DFT results

ZrF₄ (β polymorph), (100) surface, ligand transfer F* + SiCl(CH3)3 → Cl* + SiF(CH3)3, which hands Cl to a top Zr atom (originally bonded to 6 F), surface area of 1.54 nm² per cell | RPBE//r2SCAN+rVV10 (remark: r2SCAN+rVV10 missed its lab check on barriers; a lower path may exist) | activation barrier (from the adsorbed state): 0.90 eV | transition-state energy (relative to the separated reactants): 1.18 eV | reverse barrier (from the adsorbed products): 0.76 eV | overall barrier (largest rise from any state to a later one, desorption included): 1.18 eV
hydroxylated monoclinic ZrO2(-111), with 2.3 terminal OH, 2.3 bridging OH and 2.3 H2O per nm², reaction O-H* + SiMe3(NMe2) → O-SiMe3* + HNMe2 (first ligand exchange), 1.33 nm² cell | HSE06-D3(BJ)//r2SCAN+rVV10 (remark: r2SCAN+rVV10 missed its lab check on barriers) | activation barrier (from the adsorbed state): 0.63 eV | transition-state energy (relative to the separated reactants): -0.30 eV | reverse barrier (from the adsorbed products): 1.14 eV | overall barrier (largest rise from any state to a later one, desorption included): 0.63 eV